Simulation summary

crystal; space group; functional; remark; result
Ti5FeCo4; P4/mmm, tetragonal; r2SCAN meta-GGA; metallic, and in good metals electrons carry most of the heat; "Pugh's ratio B/G 1.71; compressional wave velocity 6.40 km/s; shear sound velocity 3.67 km/s; Debye velocity 4.08 km/s; Debye temperature 512 K; minimum lattice thermal conductivity 1.4 W/(m·K)"
Y3Ga3Al2; Cmcm, orthorhombic; r2SCAN meta-GGA; -; calculated E_gap 0.00 eV
C32H24N2O8Rh2; C2/m, monoclinic; r²SCAN+rVV10; -; "electron occupation of the 2p subshell per carbon atom 2.6; carbon 2p band centre (filled states only, valence band top at zero) -5.66 eV; electron occupation of the 2p subshell per oxygen atom 4.6; oxygen 2p band centre (filled states only, valence band top at zero) -5.18 eV"
Ti5Ru6Ga; Immm, orthorhombic; r2SCAN meta-GGA; -; heat of formation -0.81 eV per atom